1. SeF6 (R-3, No. 148): r2SCAN+rVV10 net moment 0.00 μB/atom
2. Ta13W3 (Amm2, No. 38): isotropic Eliashberg theory in r2SCAN superconducting temperature by isotropic Eliashberg theory 4.9 K
3. LaTeCl (Pnma): optB86b-vdW density 5.98 g/cm³, energy above competing phases -25 meV/atom
4. Ti3Mo3B4 (Amm2, No. 38): r²SCAN volume 11.4 Å³/atom
5. MgCu2Ga3 (P4/mmm, No. 123): r²SCAN volume 16.1 Å³/atom
6. Sr4PtCu3 (Pmm2): r2SCAN, for the best-conducting or the mean polarisation energy of the lowest plasmon for the best-conducting or the mean polarisation 6.52 eV
7. AlSiCN (Pmn21, No. 31): r²SCAN energy of formation -0.91 eV/atom
8. LaNi2Si2 (P4/nmm, No. 129), spin-orbit: if heavy: anisotropic Eliashberg theory in r2SCAN superconducting temperature by anisotropic Eliashberg theory in r2SCAN, with any correction for spin-orbit coupling 1.6 K
9. BaHg (Pm-3m, No. 221): Ziman's formula (on r2SCAN's electron-phonon coupling, with PBEsol's spin-orbit correction) rise of the phonon-limited resistivity with temperature at 300 K in r2SCAN, with any correction for spin-orbit coupling 0.337 % per K
10. Co4ZnGa11 (P2/m, No. 10): r²SCAN net moment 0.00 μB/atom
11. Si2Se (Cmcm, No. 63), temperature: 300: HSE06+D3 lattice thermal conductivity in its best direction at 300 K by the Boltzmann equation in HSE06 27.25 W/(m K), mean lattice thermal conductivity with one isotope of each element at 300 K by the Boltzmann equation in HSE06 20.32 W/(m K), share of the heat-carrying phonons' scattering that is by four-phonon collisions at 300 K by the Boltzmann equation in HSE06 14.5 %, free path beyond which half of the heat is carried at 300 K by the Boltzmann equation in HSE06 43.1 nm, lattice thermal conductivity along a at 300 K by the Boltzmann equation in HSE06 27.25 W/(m K), lattice thermal conductivity along b at 300 K by the Boltzmann equation in HSE06 2.32 W/(m K)
12. Hf3Te2 (I4/mmm, No. 139): PBEsol logarithmic mean energy of the phonons that couple, with spin-orbit coupling 8.3 meV, London penetration depth without defects, with spin-orbit coupling 78 nm, coherence length without defects, with spin-orbit coupling 3696 nm, product of λ and the phonons' mean square energy, with spin-orbit coupling 42 meV²
13. RaNiO2 (Cmcm, No. 63): r2SCAN+U computed band gap 1.81 eV
14. Li4VO4F (P21, No. 4), carriers: both: HSE06 (remark: or more) electron mass in HSE06, in the heaviest direction 50 mₑ
15. Sc3PtCu2 (P-3m1, No. 164): r²SCAN energy of formation -0.65 eV/atom
16. ScAlN2 (Pna21): r2SCAN with independent particles and HSE06's gap, at 589 nm birefringence at 589 nm, if that lies below the direct gap 0.040, refractive index at 589 nm, if that lies below the direct gap 2.30
17. Li3AuTl2 (Cm, No. 8), spin polarization neglected: r²SCAN volume 19.2 Å³/atom
18. ordered ZnSe0.8S0.2 (I-4, No. 82), temperature: 300, grain: 20, mass of: S, mass: 79.0: Boltzmann equation in r2SCAN, with S's mass set to 79 share of the lattice thermal conductivity that is tunnelling between modes at 300 K by the Boltzmann equation in r2SCAN, with one element's mass changed 1.14 %, share of the heat-carrying phonons' scattering that is by four-phonon collisions at 300 K by the Boltzmann equation in r2SCAN, with one element's mass changed 14.9 %, free path beyond which half of the heat is carried at 300 K by the Boltzmann equation in r2SCAN, with one element's mass changed 167.0 nm, lattice thermal conductivity along a at 300 K by the Boltzmann equation in r2SCAN, with one element's mass changed 19.15 W/(m K), lattice thermal conductivity along b at 300 K by the Boltzmann equation in r2SCAN, with one element's mass changed 19.15 W/(m K), lattice thermal conductivity along c at 300 K by the Boltzmann equation in r2SCAN, with one element's mass changed 17.81 W/(m K)
19. Al2SiTe (I-42d, No. 122): strained cells' stresses (r2SCAN) longitudinal modulus, as AMSET was given it 103 GPa
20. Ta2NbPt3 (Pmma, No. 51): r²SCAN net moment 0.00 μB/atom
21. Ag2HgSiTe2Se2 (C2, No. 5): r2SCAN+rVV10 bulk modulus 35 GPa
22. LiPF6 (R-3, No. 148): HSE06 computed band gap 10.93 eV
23. spinel Ni2GeO4: r2SCAN+U Debye mean of the sound speeds 4.35 km/s, highest sound speed in any direction 7.49 km/s, lowest sound speed in any direction 3.69 km/s, acoustic impedance of a polycrystal 44.6 MRayl, least lattice thermal conductivity at 300 K by Cahill's model 1.40 W/(m K)
24. Sc4Ru3Ga (R-3m, No. 166): r²SCAN net moment 0.00 μB/atom